Q: What does DFT (PBEsol) give for Pd5AuAl6 in P2/m?
A: The DOS within ~0.4 eV of EF is 0.276 states/eV per atom, the VRH shear modulus G is 53.28 GPa, the Hill Young's modulus EH is 144.4 GPa, the Poisson's ratio νH in the Hill approximation is 0.355, the polycrystalline longitudinal sound velocity is 5.256 km s⁻¹ and the vt (polycrystal) is 2.491 km s⁻¹.

Q: What does r²SCAN+D3(BJ)+SOC give for a substitutional arsenic impurity at the tellurium site (next to 1 Hg and 3 Mg) in rhombohedral MgHg3SeTe3 in #160 (1 in 12)?
A: The energy of substitution is 1.28 eV.

Q: What does DFT-LDA give for the (100) surface of tetragonal NpFe2Si2 in #139 (3.9 Å film)?
A: The E_surf is 1.87 J/m^2.

Task: estimate the vdW-DF2 result for I substituting for Se (3-fold site) in Sr2GeSe4 in Ama2 (1 in 16).
Answer: M_tot per cell 0.996 μ_B and maximum atom-resolved spin moment 0.258 μ_B

Q: What does r²SCAN+SOC give for the (101) surface of tetragonal Nb5Ga3 in #140 (6.8 Å film)?
A: The DOS within ~0.2 eV of EF is 0.801 states/eV per atom.

Task: estimate the DD-RSH-CAM result for Lu substituting for La (8-fold site) in La2SiO5 in P21/c (1 in 8).
Answer: calculated largest energy gap near the Fermi level 7.732 eV and calculated ε(lowest unoccupied) − ε(highest occupied) 7.732 eV
Experiment gives La2SiO5 (P21/c) an optical gap of 4.94 eV (undoped, indirect-allowed Tauc plot, diffuse reflectance).

Task: estimate the WC result for a neutral gallium monovacancy (site 3 of 3) in triclinic In4Ga3PAs6 in #1 (28-atom cell).
Answer: calculated ε(lowest unoccupied) − ε(highest occupied) 0.000 eV

Task: estimate the r2SCAN meta-GGA result for the (10-10) surface of hexagonal TiRhAs in #189 (5.6 Å film).
Answer: DOS within ~0.2 eV of EF 1.059 states/eV per atom

Task: estimate the HSE06 hybrid DFT result for a substitutional chromium impurity at the molybdenum site in tetragonal Nb2MoSi2 in #127 (1 in 6).
Answer: DOS within ~0.4 eV of EF 0.439 states/eV per atom, spin polarisation in the vicinity of the Fermi level 0.49 % and maximum atom-resolved spin moment 3.375 μ_B

Task: estimate the r2SCAN meta-GGA result for trigonal SrSiBi2O8 in #147.
Answer: conduction-band effective mass 0.35 m₀

Q: What does DFT (PBEsol) give for the (110) surface of cubic LiTiFePt in #216 (6.2 Å film)?
A: The net spin moment is 0.34 Bohr magnetons per atom.

Task: estimate the r2SCAN meta-GGA result for the (101) surface of tetragonal Ba3Ni2O6 in #139 (3.8 Å film).
Answer: net spin moment 0.21 Bohr magnetons per atom

Task: estimate the r2SCAN meta-GGA result for trigonal RaCa2Sb2 in #164.
Answer: cell volume per atom 40.6 A^3/atom

Task: estimate the r²SCAN+SOC result for the (101) surface of tetragonal MoRh3Zn2 in #123 (10.9 Å film).
Answer: electron work function 4.25 eV

Task: estimate the MS-PBEl result for tetragonal TiRuAl5 in #123.
Answer: DOS within ~0.4 eV of EF 0.414 states/eV per atom

Task: estimate the DFT (PBEsol) result for rhombohedral Y7LuC3N in #160.
Answer: DOS within ~0.4 eV of EF 0.794 states/eV per atom and alloy formation enthalpy from the R-3m parent compounds Y8C3N and Lu8C3N 0.003 meV atom⁻¹

Q: What does HSE06 hybrid DFT give for a film, in (100) orientation, of CaCu9Cd2 (about 8 Å thick, with Ag for the outermost Cd)?
A: The DOS within ~0.2 eV of EF is 0.283 states/eV per atom.

Task: estimate the AM05 result for the (010) surface of monoclinic PbSbO2I in #11 (10.6 Å film).
Answer: VBM depth below vacuum 5.28 eV

Q: What does DFT (PBEsol) give for tetragonal Pt4AuCu in #123?
A: The cell volume per atom is 14.8 A^3/atom.

Q: What does MACE-MPA-0 (machine-learned potential) give for Ba6ZnHg2In3 in Immm?
A: The VRH shear modulus G is 16.70 GPa, the Hill Young's modulus EH is 41.21 GPa, the highest Γ-point phonon frequency of the simulation cell is 84.44 1/cm, the alloy formation enthalpy from the Fm-3m parent compounds Ba2ZnIn and Ba2HgIn is 0.965 meV atom⁻¹, the Poisson's ratio νH in the Hill approximation is 0.234 and the polycrystalline longitudinal sound velocity is 2.829 km s⁻¹.

Q: What does PET-MAD-S 1.6 (machine-learned potential) give for trigonal Na9TaV2Te12 in #156?
A: The Debye temperature (elastic) is 134.7 K.

Q: What does HSE06 hybrid DFT give for Ti2Co3NiAl10 in Amm2?
A: The formation enthalpy is -0.48 eV atom⁻¹.

Task: estimate the HISS result for a substitutional tantalum impurity at the hafnium site (8-fold site) in hexagonal Hf5CuPb3 in #193 (10% Ta).
Answer: DOS within ~0.4 eV of EF 0.550 states/eV per atom

Q: What does r2SCAN meta-GGA give for the (101) surface of tetragonal CaPd2Au4 in #139 (4.2 Å film)?
A: The E_surf is 1.23 J/m^2.